First-principles data

UNi2 (P63/mmc), (10-10) surface, 12.6 Å film by SevenNet-0 (machine-learned potential) -> surface energy 1.64 J/m2
InMgNi(100) surface (Pnma, No. 62), 8.5 Å film by HSE12s+SOC (remark: doubtful: it includes the strain energy of another functional's geometry) -> surface energy 1.11 J/m2
NiAgCu2Al6 (P3m1), (11-20) surface, 6.2 Å film by r2SCAN -> surface energy 1.21 J/m2
CaNO2Ta(100) surface (I4/mcm, No. 140), 10.9 Å film by r2SCAN+D3(BJ) -> surface energy 1.55 J/m2
CrMoW(100) surface (P4/nmm, No. 129), 6.1 Å film by MACE-MPA-0 (machine-learned potential) -> surface energy 3.23 J/m2
BaNi2Si(100) surface (Pmmn, No. 59), 4.0 Å film by MACE-MPA-0 (machine-learned potential) -> surface energy 1.01 J/m2
MoN2Zn(11-20) surface (P63mc, No. 186), 7.2 Å film by r2SCAN -> surface energy 2.65 J/m2
Ge4Ni3Pd4Ti(001) surface (P-42m, No. 111), 6.4 Å film by HISS (remark: doubtful: it includes the strain energy of another functional's geometry) -> surface energy 0.92 J/m2